formula & space group & case & theory & EA [eV] \\
\hline
Cd2SSe & P3m1 & (11-20) surface, 8.4 Å film & HSE06@PBE & 4.00 \\
orthorhombic BaSrF2Cl2 (110) & Imma & 8.6 Å slab & GGA-PBE & 1.37 \\